Calculated properties

## tetragonal Sr-Mg-Ag compound SrMgAg5 (I-4m2), -1.5% [001] uniaxial strain
DFT (PBEsol) results
remark: without LO-TO splitting
highest phonon wavenumber at q = 0 (without LO–TO splitting): 285 cm⁻¹

## orthorhombic Al3GaSb2Bi2 (Fmm2), -2% [010] uniaxial strain
CAM-B3LYP+SOC results
remark: without LO-TO splitting
highest phonon wavenumber at q = 0 (without LO–TO splitting): 336 cm⁻¹

## MgYScIn (F-43m)
SG4 results
remark: without LO-TO splitting
highest phonon wavenumber at q = 0 (without LO–TO splitting): 238 cm⁻¹

## Al7P2As4Sb (R3m)
DFT (PBEsol) results
remark: without LO-TO splitting
highest phonon wavenumber at q = 0 (without LO–TO splitting): 441 cm⁻¹

## cubic double perovskite strontium aluminum niobate, -0.8% [110] uniaxial strain
DFT (PBEsol) results
remark: without LO-TO splitting
highest phonon wavenumber at q = 0 (without LO–TO splitting): 844 cm⁻¹

## orthorhombic TiRuW2N4 (titanium ruthenium tungsten nitride) (Pmm2)
DFT (PBEsol) results
remark: without LO-TO splitting
highest phonon wavenumber at q = 0 (without LO–TO splitting): 629 cm⁻¹

## MnFeNiGa (F-43m), at 5 GPa
MACE-MPA-0 (machine-learned potential) results
remark: without LO-TO splitting
highest phonon wavenumber at q = 0 (without LO–TO splitting): 247 cm⁻¹

## trigonal CdGe3C2 (P3m1), under 5 GPa pressure
DFT-LDA results
remark: without LO-TO splitting
highest phonon wavenumber at q = 0 (without LO–TO splitting): 762 cm⁻¹

## rhombohedral Pd-In-Sn-Bi compound Pd3InSnBi (R3)
DFT (PBEsol) results
remark: without LO-TO splitting
highest phonon wavenumber at q = 0 (without LO–TO splitting): 193 cm⁻¹

## Ag2ScInS4 (I-4), +3.6% shear strain between [001] and [100]
DFT (PBEsol) results
remark: without LO-TO splitting
highest phonon wavenumber at q = 0 (without LO–TO splitting): 349 cm⁻¹

## rhombohedral CdSnBr6 (cadmium tin bromide) (R-3)
hybrid DFT (HSE06) results
remark: without LO-TO splitting
highest phonon wavenumber at q = 0 (without LO–TO splitting): 195 cm⁻¹

## cubic Zr-Au-Cu-Al compound ZrAuCuAl (F-43m), lattice parameters set to ZrNiCuAl values
DFT (r2SCAN) results
remark: without LO-TO splitting
highest phonon wavenumber at q = 0 (without LO–TO splitting): 302 cm⁻¹

## cubic Mg-Pt-Cu-In compound MgPtCuIn (F-43m)
PET-OMAD-S (machine-learned potential) results
remark: without LO-TO splitting
highest phonon wavenumber at q = 0 (without LO–TO splitting): 257 cm⁻¹

## D1a WNi4, +2.4% [110] uniaxial strain
DFT (PBEsol) results
remark: without LO-TO splitting
highest phonon wavenumber at q = 0 (without LO–TO splitting): 271 cm⁻¹

## δ-gallium monoselenide (P63mc), -1% [11-20] uniaxial strain
rVV10 results
remark: without LO-TO splitting
highest phonon wavenumber at q = 0 (without LO–TO splitting): 289 cm⁻¹
experiment: unstrained GaSe (ε, P-6m2): highest zone-centre phonon = 307.8 cm⁻¹ (single crystal, 298 K, A1', highest Raman-active mode, Raman scattering)

## MgCd7SSe7 (P3m1), -1.5% biaxial strain in the (0001) plane, other dimensions held
DFT (PBEsol) results
remark: without LO-TO splitting
highest phonon wavenumber at q = 0 (without LO–TO splitting): 312 cm⁻¹